LaCeTaO6 [P321]
functional: DFT (r2SCAN)
mass per unit volume: 7.06 g cm⁻³
E_coh: 7.15 eV/atom